GaAl4Sb5O20 in No. 12 was studied in DD-r²SCANH with spin-orbit coupling, where its calculated energy band gap equals 5.05 eV.

Within PBEsol, full-Heusler Ru2TaGa is found to have a formation energy per atom of -0.57 eV atom⁻¹.